Computed values

With OFR2, we obtain for Ti2AuNiAl2 [P-6m2] a formation energy of -0.49 eV/atom.
With PET-OMat-S (machine-learned potential), we obtain for Pd2CuSn2 [P-3m1] a formation energy of -0.35 eV/atom.
Calculations on trigonal indium gallium phosphide InGa5P6 [P31m] with LAK (remark: doubtful: it includes the strain energy of another functional's geometry) yield a formation energy of -0.53 eV/atom.
With HSE, we obtain for Ta4CuGa [I422] (remark: doubtful: it includes the strain energy of another functional's geometry) a formation energy of -0.14 eV/atom.
With r²SCAN, we obtain for V2Ir3Ga [P4/mmm] a formation energy of -0.54 eV/atom.
Calculations on orthorhombic Sn3GeSi2 [Imm2] with GGA-PBEsol yield a formation energy of 0.12 eV/atom.
Calculations on K2Li2SeTe [P4mm] with DFT-LDA yield a formation energy of -1.19 eV/atom.
Calculations on CdRhNiIn [F-43m] with RPA@r²SCAN yield a formation energy of -0.24 eV/atom.
Calculations on tetragonal barium gallium germanide BaGa4Ge3 [P4/mmm] with vdW-DF-C09 yield a formation energy of -0.26 eV/atom.
Calculations on Sc2RhPt [P4/mmm] with HSE yield a formation energy of -1.32 eV/atom.
Calculations on Cd3Zn3S2Te4 [Cm] with DFT-LDA (remark: doubtful: it includes the strain energy of another functional's geometry) yield a formation energy of -0.44 eV/atom.
Calculations on tetragonal niobium molybdenum nitride NbMoN [P4/nmm] with optB88-vdW yield a formation energy of -1.05 eV/atom.
With vdW-DF3-opt2, we obtain for monoclinic ordered Mg0.5Zn0.5Se0.25Te0.75 [Cm] a formation energy of -0.70 eV/atom.
Calculations on Sr3Sc2O6 [I4/mmm] with r²SCAN+rVV10 yield a formation energy of -3.44 eV/atom.
Calculations on monoclinic BaHfN2O8 [C2/m] with SevenNet-0+D3(BJ) (machine-learned potential) yield a formation energy of -1.48 eV/atom.
Calculations on trigonal Hf3V3C2N4 [P3m1] with MACE-MPA-0 (machine-learned potential) yield a formation energy of -1.15 eV/atom.
With AM05, we obtain for orthorhombic beryllium zinc telluride BeZn2Te3 [Imm2] (remark: doubtful: it includes the strain energy of another functional's geometry) a formation energy of -0.37 eV/atom.
With GGA-PBEsol, we obtain for rhombohedral NaLuSb2O6 [R3] a formation energy of -1.96 eV/atom.
Calculations on In2Ga3As4Sb [R3m] with GGA-PBEsol yield a formation energy of -0.20 eV/atom.
With r²SCAN+SOC, we obtain for tetragonal PtPd2Al intermetallic [P4/mmm] a formation energy of -0.64 eV/atom.
Calculations on trigonal Li3HF2 [P-3m1] with RPA@r²SCAN yield a formation energy of -2.26 eV/atom.
Calculations on hexagonal ordered Mg0.5Hg0.5I [P63/mmc] with PET-OMAD-S (machine-learned potential) yield a formation energy of -0.82 eV/atom.
Calculations on tetragonal Hf8CuRuRh2 intermetallic [I4/mmm] with SOGGA11 yield a formation energy of -0.47 eV/atom.
Calculations on tetragonal Ag4Sn intermetallic [I4/m] with r²SCAN+rVV10 (remark: doubtful: it includes the strain energy of another functional's geometry) yield a formation energy of 0.01 eV/atom.